DFT results

We ran r²SCAN on PtPd (Pmmn, #59) and found that its electrons per atom (filled shells, Pd 4d) is 9.2, its band centre from the Fermi level (filled shells, Pd 4d) is -2.75 eV, its electrons per atom (filled shells, Pt 5d) is 8.9 and its band centre from the Fermi level (filled shells, Pt 5d) is -3.26 eV. When Sn2BaCs2Se4 (C2/m, #12) is calculated with r2SCAN+rVV10, the electrons per atom (filled shells, Cs 5p) is 6.0, the band centre from the valence band top (filled shells, Cs 5p) is -9.09 eV, the electrons per atom (filled shells, Ba 5p) is 6.0, the band centre from the valence band top (filled shells, Ba 5p) is -12.98 eV, the electrons per atom (filled shells, Sn 5s) is 1.7 and the band centre from the valence band top (filled shells, Sn 5s) is -6.25 eV. When MgS2O7 (P-1, #2) is calculated with r²SCAN, the electrons per atom (filled shells, S 3p) is 1.3, the band centre from the valence band top (filled shells, S 3p) is -6.34 eV, the electrons per atom (filled shells, O 2p) is 4.9 and the band centre from the valence band top (filled shells, O 2p) is -2.93 eV. When α-Gd2S3 is calculated with r²SCAN, the electrons per atom (filled shells, Gd 5d) is 1.8, the electrons per atom (filled shells, Gd 4f) is 7.1, the band centre from the valence band top (filled shells, Gd 4f) is -4.48 eV, the electrons per atom (filled shells, S 3p) is 4.7 and the band centre from the valence band top (filled shells, S 3p) is -2.20 eV. We ran r²SCAN on Sn4PdNi3Ca2 (P-4m2, #115) and found that its electrons per atom (filled shells, Ni 3d) is 9.0, its band centre from the Fermi level (filled shells, Ni 3d) is -1.74 eV, its electrons per atom (filled shells, Pd 4d) is 9.4, its band centre from the Fermi level (filled shells, Pd 4d) is -3.45 eV, its electrons per atom (filled shells, Sn 5s) is 1.5 and its band centre from the Fermi level (filled shells, Sn 5s) is -7.68 eV. When Sc2MnPtC (P4/mmm) is calculated with r²SCAN, the electrons per atom (filled shells, C 2p) is 3.6 and the band centre from the Fermi level (filled shells, C 2p) is -3.16 eV. When IrFe8Nb3 (R3m, #160) is calculated with r²SCAN, the electrons per atom (filled shells, Nb 4d) is 4.3, the band centre from the Fermi level (filled shells, Nb 4d) is -2.58 eV, the electrons per atom (filled shells, Fe 3d) is 6.7, the band centre from the Fermi level (filled shells, Fe 3d) is -2.67 eV, the electrons per atom (filled shells, Ir 5d) is 8.0 and the band centre from the Fermi level (filled shells, Ir 5d) is -3.11 eV. We ran r²SCAN on Pt3Sc4Ge (R-3m, #166) and found that its electrons per atom (filled shells, Ge 4p) is 3.3 and its band centre from the Fermi level (filled shells, Ge 4p) is -3.19 eV. We ran r²SCAN on AlPd2Sr (R-3m, #166) and found that its electrons per atom (filled shells, Pd 4d) is 9.5, its band centre from the Fermi level (filled shells, Pd 4d) is -3.17 eV, its electrons per atom (filled shells, Al 3p) is 2.3 and its band centre from the Fermi level (filled shells, Al 3p) is -2.78 eV. We ran r²SCAN on Sc2V3Si4 (P41212) and found that its electrons per atom (filled shells, Sc 3d) is 2.1, its band centre from the Fermi level (filled shells, Sc 3d) is -2.10 eV, its electrons per atom (filled shells, V 3d) is 4.1, its band centre from the Fermi level (filled shells, V 3d) is -1.71 eV, its electrons per atom (filled shells, Si 3p) is 3.1 and its band centre from the Fermi level (filled shells, Si 3p) is -3.27 eV. We ran r²SCAN on Pt3IrLa2Si4 (P-4m2, #115) and found that its electrons per atom (filled shells, Pt 5d) is 8.9, its band centre from the Fermi level (filled shells, Pt 5d) is -4.52 eV, its electrons per atom (filled shells, Si 3p) is 2.8 and its band centre from the Fermi level (filled shells, Si 3p) is -4.11 eV. When Tc2NiRbO8 (C2/m, #12) is calculated with r2SCAN+U, the electrons per atom (filled shells, O 2p) is 4.8 and the band centre from the Fermi level (filled shells, O 2p) is -5.35 eV. When C12H10Br2O3 (P-1, #2) is calculated with r2SCAN+rVV10, the electrons per atom (filled shells, C 2p) is 2.7, the band centre from the valence band top (filled shells, C 2p) is -4.90 eV, the electrons per atom (filled shells, H 1s) is 0.7, the band centre from the valence band top (filled shells, H 1s) is -5.58 eV, the electrons per atom (filled shells, O 2p) is 4.5 and the band centre from the valence band top (filled shells, O 2p) is -3.64 eV. We ran r²SCAN on InBiLi4O6 (C2, #5) and found that its electrons per atom (filled shells, In 5p) is 0.7, its band centre from the valence band top (filled shells, In 5p) is -2.70 eV, its electrons per atom (filled shells, O 2p) is 5.1 and its band centre from the valence band top (filled shells, O 2p) is -1.58 eV. We ran r²SCAN on GaIn4Ag3Ba2 (P-4m2, #115) and found that its electrons per atom (filled shells, In 5p) is 2.4, its band centre from the Fermi level (filled shells, In 5p) is -2.24 eV, its electrons per atom (filled shells, Ga 4s) is 1.2, its band centre from the Fermi level (filled shells, Ga 4s) is -6.13 eV, its electrons per atom (filled shells, Ga 4p) is 2.4 and its band centre from the Fermi level (filled shells, Ga 4p) is -2.78 eV. We ran r²SCAN on Au3V4Nb2C3 (C2/c, #15) and found that its electrons per atom (filled shells, C 2p) is 3.3 and its band centre from the Fermi level (filled shells, C 2p) is -4.53 eV. We ran r2SCAN+rVV10 on Bi2Ba6SbAt3 (C2/m, #12) and found that its electrons per atom (filled shells, Ba 5p) is 6.0, its band centre from the valence band top (filled shells, Ba 5p) is -13.38 eV, its electrons per atom (filled shells, Bi 6s) is 1.8, its band centre from the valence band top (filled shells, Bi 6s) is -8.93 eV, its electrons per atom (filled shells, Bi 6p) is 5.0 and its band centre from the valence band top (filled shells, Bi 6p) is -0.39 eV. We ran r²SCAN on Sc4SnGeN (Cmcm) and found that its electrons per atom (filled shells, Ge 4s) is 1.5, its band centre from the Fermi level (filled shells, Ge 4s) is -8.72 eV, its electrons per atom (filled shells, Ge 4p) is 3.5, its band centre from the Fermi level (filled shells, Ge 4p) is -2.40 eV, its electrons per atom (filled shells, N 2p) is 4.2 and its band centre from the Fermi level (filled shells, N 2p) is -4.68 eV. When KCd2AtO6 (R3) is calculated with r²SCAN, the electrons per atom (filled shells, O 2p) is 5.0 and the band centre from the valence band top (filled shells, O 2p) is -1.89 eV. We ran r²SCAN on Au3BiO6 (C2/m, #12) and found that its electrons per atom (filled shells, Bi 6s) is 1.9, its band centre from the valence band top (filled shells, Bi 6s) is -9.08 eV, its electrons per atom (filled shells, Bi 6p) is 1.2, its band centre from the valence band top (filled shells, Bi 6p) is -4.50 eV, its electrons per atom (filled shells, Au 5d) is 8.8 and its band centre from the valence band top (filled shells, Au 5d) is -4.61 eV. When AgSbSe2 (R-3m, #166) is calculated with r²SCAN, the electrons per atom (filled shells, Ag 4d) is 9.9, the band centre from the Fermi level (filled shells, Ag 4d) is -4.10 eV, the electrons per atom (filled shells, Sb 5s) is 1.9, the band centre from the Fermi level (filled shells, Sb 5s) is -8.91 eV, the electrons per atom (filled shells, Sb 5p) is 2.4 and the electrons per atom (filled shells, Se 4p) is 4.6. We ran r²SCAN on Nb3FeB7 (Cmcm) and found that its electrons per atom (filled shells, Nb 4d) is 4.1, its band centre from the Fermi level (filled shells, Nb 4d) is -4.27 eV, its electrons per atom (filled shells, Fe 3d) is 6.9, its band centre from the Fermi level (filled shells, Fe 3d) is -2.65 eV, its electrons per atom (filled shells, B 2p) is 2.5 and its band centre from the Fermi level (filled shells, B 2p) is -6.06 eV. We ran r²SCAN on ZnNiTi (Cmcm, #63) and found that its electrons per atom (filled shells, Ti 3d) is 3.1, its band centre from the Fermi level (filled shells, Ti 3d) is -1.97 eV, its electrons per atom (filled shells, Ni 3d) is 8.8, its band centre from the Fermi level (filled shells, Ni 3d) is -2.42 eV, its electrons per atom (filled shells, Zn 3d) is 9.9 and its band centre from the Fermi level (filled shells, Zn 3d) is -7.43 eV. When C14H12ClNO2S (P-1, #2) is calculated with r2SCAN+rVV10, the electrons per atom (filled shells, C 2p) is 2.7, the band centre from the valence band top (filled shells, C 2p) is -5.16 eV, the electrons per atom (filled shells, H 1s) is 0.6, the band centre from the valence band top (filled shells, H 1s) is -6.34 eV, the electrons per atom (filled shells, O 2p) is 4.7 and the band centre from the valence band top (filled shells, O 2p) is -4.61 eV. When CaFeCoAs2 (I-4m2) is calculated with r²SCAN, the electrons per atom (filled shells, As 4p) is 4.1 and the band centre from the Fermi level (filled shells, As 4p) is -4.15 eV. When RhNi3Zr2Si4 (P-4m2, #115) is calculated with r²SCAN, the electrons per atom (filled shells, Si 3p) is 3.0 and the band centre from the Fermi level (filled shells, Si 3p) is -4.37 eV. When BaCu2Te2 (I4/mmm) is calculated with r2SCAN+rVV10, the electrons per atom (filled shells, Ba 5p) is 6.0, the band centre from the valence band top (filled shells, Ba 5p) is -14.30 eV, the electrons per atom (filled shells, Cu 3d) is 9.9, the band centre from the valence band top (filled shells, Cu 3d) is -2.52 eV, the electrons per atom (filled shells, Te 5s) is 1.8 and the band centre from the valence band top (filled shells, Te 5s) is -11.78 eV. We ran r²SCAN on In2Zn4La3 (C2/m, #12) and found that its electrons per atom (filled shells, La 5d) is 2.5, its band centre from the Fermi level (filled shells, La 5d) is -1.83 eV, its electrons per atom (filled shells, La 4f) is 0.1, its band centre from the Fermi level (filled shells, La 4f) is -1.17 eV, its electrons per atom (filled shells, Zn 3d) is 9.9 and its band centre from the Fermi level (filled shells, Zn 3d) is -7.24 eV. When Bi4Au3CaBa2 (P-4m2, #115) is calculated with r2SCAN+rVV10, the electrons per atom (filled shells, Ba 5p) is 6.0, the band centre from the Fermi level (filled shells, Ba 5p) is -14.38 eV, the electrons per atom (filled shells, Au 5d) is 9.8, the band centre from the Fermi level (filled shells, Au 5d) is -4.71 eV, the electrons per atom (filled shells, Bi 6s) is 1.9 and the band centre from the Fermi level (filled shells, Bi 6s) is -11.18 eV. We ran r2SCAN+U on Ni3AgBa2F12 (C2/m, #12) and found that its electrons per atom (filled shells, Ag 4d) is 9.3, its band centre from the valence band top (filled shells, Ag 4d) is -2.84 eV, its electrons per atom (filled shells, Ba 5p) is 5.9, its band centre from the valence band top (filled shells, Ba 5p) is -10.77 eV, its electrons per atom (filled shells, Ni 3d) is 8.1 and its band centre from the valence band top (filled shells, Ni 3d) is -1.93 eV. We ran r2SCAN+rVV10 on C30H10Eu4O26 (P-1) and found that its electrons per atom (filled shells, C 2p) is 2.4, its band centre from the valence band top (filled shells, C 2p) is -5.06 eV, its electrons per atom (filled shells, O 2p) is 4.7 and its band centre from the valence band top (filled shells, O 2p) is -3.27 eV. We ran r²SCAN on Ir3Ca2Ge5 (Ibam, #72) and found that its electrons per atom (filled shells, Ir 5d) is 8.2, its band centre from the Fermi level (filled shells, Ir 5d) is -3.21 eV, its electrons per atom (filled shells, Ge 4s) is 1.5, its band centre from the Fermi level (filled shells, Ge 4s) is -9.21 eV, its electrons per atom (filled shells, Ge 4p) is 2.9 and its band centre from the Fermi level (filled shells, Ge 4p) is -3.90 eV.